DFT results

(111) face of bare iridium, ordered monolayer of the alkyne C12H5F17 (R-C≡CH → RCC* + ½ H2, R = 1H,1H,2H,2H-perfluorodecyl), packing density 2.62 molecules/nm², 1 per supercell / optB88-vdW on rev-vdW-DF2 geometries (remark: not checked against measurements; noisy by about 0.05 eV) / bare-substrate work function: 5.78 eV